harmonic transition-state theory on rev-vdW-DF2 predicts that COH_ads → CO_ads + H_ads on silicon-terminated TaSi2(10-12) (remark: this method missed its lab check on barriers) has a log10(k_1/s⁻¹), forward step, T = 200 °C of 9.2, a log10(k_1/s⁻¹), forward step, T = 300 °C of 9.8, a log10(k_1/s⁻¹), forward step, T = 400 °C of 10.2 and a log10 of the reverse rate constant in s⁻¹ at 300 °C, per site at unit coverages of 1.6.
r2SCAN meta-GGA gives S migration by the interstitial mechanism in TiSi2 [Fddd] (at rest S takes a site of Si and pushes that atom out) (remark: not checked against measurements) an E_m (3D diffusion, without ZPE) of 1.27 eV and a 3D migration energy barrier E_m with zero-point correction of 1.26 eV.
r2SCAN+rVV10 on rescaled r2SCAN geometries predicts that N trapped at a vacancy of Al in NiAl [Pm-3m] (N next to 2 Ni and 3 Al, one Ni atom moved from its own site to a site of Al, including the vacancy's formation, N taken from N2 gas, removed Al referred to the pure element) (remark: not checked against measurements) has a solution energy without ZPE correction of 2.55 eV and a solution energy including r2SCAN zero-point energy of 2.58 eV.
r2SCAN meta-GGA gives a W atom occupying a Zr lattice site in zirconium trialuminide (Al3Zr) [I4/mmm] (D023 structure) a point-defect relaxation volume from a 200-site supercell calculation of -11.6 Å^3, a d_min(defect–Al) of 2.77 Å and a Bader charge on the W point-defect atom of -2.33 e.
transition-state theory on r2SCAN+rVV10 predicts that the reaction Mo(NtBu)2(NMe2)2 → Mo(NtBu)2(NMe2)* + NMe2* (Mo(NtBu)2(NMe2)2 = bis(tert-butylimido)bis(dimethylamido)molybdenum) on a-WO3 with 4.1 OH/nm² (W native oxide model) (1.46 nm² cell, gas at 10 Pa) (remark: this method missed its lab check on sticking probabilities; a lower path may exist; one patch of a glass that a learned potential made; the product can fall back, so it assumes a further step that takes 1 s; with estimated vibrations) has a log10 of the net turnover frequency in s⁻¹ at 150 °C, neglecting competing reactions of -2.4, a log10 of the net turnover frequency in s⁻¹ at 250 °C, neglecting competing reactions of -5.4, a log10 of the net turnover frequency in s⁻¹ at 350 °C, neglecting competing reactions of -7.4 and a log10 of the net turnover frequency in s⁻¹ at 450 °C, neglecting competing reactions of -8.8.
G0W0@r2SCAN + r2SCAN relaxation energies predicts that interstitial As in zinc-blende gallium monophosphide (remark: a lower state may be missing; not converged with the cell's size; not checked against measurements) has a (−1/0) level relative to the valence band maximum of 1.46 eV.
r2SCAN meta-GGA predicts that YMgZn [P-62m] (r2SCAN structure) has a ρλ along the a axis at constant λ of 27.3 ×10⁻¹⁶ Ω m², a product of bulk resistivity and electron mean free path for current along c, with constant mean free path of 9.30 ×10⁻¹⁶ Ω m² and a ρλ product (constant mean free path, from the direction-averaged conductivity) of 16.6 ×10⁻¹⁶ Ω m².
HSE06 hybrid DFT predicts that the O self-interstitial in monoclinic hafnium(IV) oxide [P21/c] (charge +1, spin 1/2, about C1 symmetry, nucleus: O with 3 Hf at 2.07 to 2.13 Å and 1 O at 2.20 Å, 2.2 Å from the atom with the most spin) has a ¹⁷O Fermi contact term of -34.7 MHz, an electron–nuclear dipolar coupling constant T for ¹⁷O (A∥ = A_iso + 2T) of -34.0 MHz, an electric quadrupole interaction constant eQV_zz/h of O-17 of -2.16 MHz, a nuclear quadrupole coupling asymmetry η of 0.48, a net unpaired spin inside the atomic Voronoi polyhedron of 0.200 electrons and a site-projected net spin of s character (PAW sphere) of 0.006 electrons.
r2SCAN meta-GGA gives the Zr-H pair (Zr_Si–H_i) in low quartz (silicon(IV) oxide) (charge +1, C1 symmetry) a H–O bond length at the defect of 0.991 Å, a d(H···O) from the defect H to the closest acceptor it faces of 1.939 Å and a net spin magnetic moment of 0 Bohr magnetons.
DD-r2SCAN + one-dimensional multiphonon theory with HSE06 coupling gives an Ag atom occupying a Si lattice site in β-trisilicon tetranitride (net spin 2 μB at charge -1 and 1 μB at charge -2) (remark: from an extrapolated curve; other routes probably dominate; such values missed their lab check badly, and real capture can be far faster) a direct NMP hole capture cross section, 300 K, charge state -2 of 2.5e-20 cm².
r2SCAN+rVV10 gives an isolated Mo adatom on one Ag layer pseudomorphic with Ru(0001) (remark: not checked against measurements; the added element's arrangement is assumed) an E_d (hopping, easiest direction) of 0.020 eV.
r2SCAN meta-GGA gives an O atom (bonded to 2 In and 1 Ga; 2.71 Å from the defect) at an O vacancy (charge +2; the missing O was bonded to 2 In and 1 Ga; nearest metals Ga at 2.2 Å, In at 2.5 Å, In at 2.6 Å, Ga at 3.1 Å and In at 3.4 Å) in amorphous In-Ga-Zn oxide (In:Ga:Zn = 1:4:1) (remark: not checked against measurements; a learned potential made the glass; without the cell's charged background, about 0.2 eV higher per unit of positive charge; with the core hole its sign may differ) an initial-state O 1s binding energy relative to the average for oxygen in the defect-free film of 0.12 eV and a ΔE_B(O 1s, initial state) with respect to the same site in the defect-free cell of 0.45 eV.
HSE06 hybrid DFT predicts that Ge on Zr's site in monoclinic ZrO2 [P21/c] (charge -1, spin 1/2, about C1 symmetry, nucleus: Ge with 3 O at 1.84 to 1.87 Å, part of the defect and with the most spin) (remark: this charge is never the stable one; the isotropic part lacks core polarization) has a principal HFCC A(⁷³Ge), smallest in magnitude of -1057 MHz, an intermediate-magnitude principal value of the ⁷³Ge hyperfine tensor of -1058 MHz and a ⁷³Ge principal hyperfine coupling constant (largest in magnitude) of -1105 MHz.
r2SCAN meta-GGA gives an isolated 1.14 nm thick (100) slab of elemental rhodium (Rh) [Fm-3m] (6 atomic layers, with 6.9 F atoms/nm² adsorbed in an ordered layer on the top face, 300 K, current along [011], by projection on atomic spheres) a ballistic conductance projected onto layer 6 from the top, normalized to the total of 18.0 %.
HSE06 on r2SCAN geometries predicts that a Ga atom (bonded to 4 O; 3.45 Å from the defect) at interstitial H (charge -1; as a hydroxyl; nearest metals In at 2.8 Å, In at 2.8 Å, In at 2.9 Å, In at 3.0 Å and In at 3.1 Å) in amorphous indium gallium zinc oxide with an atomic ratio of In:Ga:Zn = 2:1:1 (remark: such values missed their lab check; a learned potential made the glass; it may ionize in a larger cell; metals trap two of the electrons, and in HSE06 such forms are almost never as stable as charge +1; includes a lasting rearrangement of the glass) has a ⁷¹Ga QCC (C_Q) of 26.1 MHz.
HSE06 hybrid DFT gives interstitial F in boron nitride (BN) [F-43m] (charge -1) a F–B distance to the 4 nearest B neighbors of 1.59 Å, a stretching force constant between fluorine and each of its 4 nearest boron atoms of -1.4 eV/Å², a F–N distance to the 6 nearest N neighbors of 1.96 Å and a stretching force constant between fluorine and each of its 6 nearest nitrogen atoms of 21.4 eV/Å².
r2SCAN meta-GGA gives a Zn atom (with a share of the trapped electrons; neighbours O at 1.99, 2.12 and 2.15 Å; nearest metal Zn at 2.50 Å; 1.81 Å from the defect) at an O vacancy holding one H (charge -1; as H on metal; the missing O was bonded to 1 In, 1 Ga and 2 Zn; nearest metals Zn at 1.7 Å, Zn at 1.8 Å, Ga at 1.8 Å, In at 2.6 Å and Zn at 3.3 Å) in amorphous InGaZnO4 generated with a cooling rate of 270 K/ps (remark: not checked against measurements; a learned potential made the glass; it may ionize in a larger cell; metals trap two of the electrons, and in HSE06 such forms are almost never as stable as charge +1; without the cell's charged background, about 0.2 eV higher per unit of positive charge; with the core hole its sign may differ) an initial-state Zn 1s binding energy relative to the average for zinc in the defect-free film of 0.65 eV and a ΔE_B(Zn 1s, initial state) with respect to the same site in the defect-free cell of 0.31 eV.
harmonic transition-state theory on r2SCAN+rVV10//rev-vdW-DF2 predicts that breakdown of Ir(CH2CHCH2)3 already adsorbed on iridium (211) into Ir(CH2CHCH2)2* and CH2CHCH2* (remark: the same calculation in rev-vdW-DF2 missed its lab check on barriers) has a log10(k_1/s⁻¹), forward step, T = 200 °C of 10.7, a log10(k_1/s⁻¹), forward step, T = 300 °C of 11.1, a log10(k_1/s⁻¹), forward step, T = 400 °C of 11.4, a log10 of the reverse rate constant in s⁻¹ at 300 °C, per site at unit coverages of -3.1 and a log10 of the reactive sticking coefficient at 300 °C of 0.0.
PBE0-D3(BJ)//ωB97X-D3(BJ) gives the product complex (PC) for the silylation Ni(CH2CHCH2)2(g) + SiH4(g) → Ni(CH2CHCH2)(SiH3)(g) + CH3CHCH2(g) (singlet) (remark: not checked against measurements) an enthalpy change from the free reactants at 298 K of -65.2 kJ mol⁻¹.
rev-vdW-DF2 predicts that Mo((CH3)3CN) on the Si-terminated Mo5Si3(110) surface has a shortest interfacial Mo–Si bond, adsorbate Mo to surface Si of 2.34 Å, a shortest bond from adsorbate Mo to surface Mo of 2.57 Å, a shortest interfacial N–Mo bond, adsorbate N to surface Mo of 2.12 Å, a r_max(C–C), adsorbate-internal bonds of 1.54 Å, an intramolecular Mo–N bond length of the adsorbed species of 2.09 Å and an intramolecular C–N bond length of the adsorbed species of 1.50 Å.
ωB97M-V//ωB97X-D3(BJ) predicts that gaseous POCl3 (name: phosphoryl chloride) has an O(2p) character of the hole left by vertical ionisation of 63 %, a Cl(3p) character of the hole left by vertical ionisation of 34 % and a r.m.s. radius of the orbital that loses an electron on vertical ionisation of 1.7 Å.
ωB97M-V//ωB97X-D3(BJ) predicts that the gas-phase dissociation Ge2⁺ → Ge⁺ + Ge (parent molecule: digermanium) (remark: not checked against measurements; an atom's spin-orbit lowering may be too small) has a fragmentation energy at 0 K of 2.70 eV.
HSE06 hybrid DFT predicts that the N-vacancy pair (N_O–V_O) in rutile tin(IV) oxide [P42/mnm] (in its lowest form at each charge) (remark: the supercell may bias an open shell's anisotropy; not checked against measurements) has a thermodynamic transition level ε(+2/+1) relative to the valence band maximum at a hydrostatic volumetric strain of -1.5% of 1.375 eV, a thermodynamic transition level ε(+2/+1) relative to the valence band maximum at a hydrostatic volumetric strain of +1.5% of 1.409 eV, a defect level E(+2/+1) − E_v, (001) biaxial strain of -2% of 1.417 eV, a defect level E(+2/+1) − E_v, (001) biaxial strain of +2% of 1.367 eV, an ε(+2/+1) − E_VBM under [100] uniaxial stress at -1% strain of 1.397 eV and an ε(+2/+1) − E_VBM under [100] uniaxial stress at +1% strain of 1.392 eV.
HSE06 hybrid DFT predicts that hydrogen interstitial (H_i) in amorphous In-Zn oxide with In:Zn = 1:3 (mean over samples) (remark: a learned potential made the glass; the activation energy is too high, to judge by measurements) has a long-range migration barrier from the lowest-energy site, charge state +1 of 1.40 eV.